| compound | symmetry | functional | highest zone-centre vibration of the computed cell [cm⁻¹] |
|---|---|---|---|
| AlN | P4₂/mnm | LDA | 822.8 |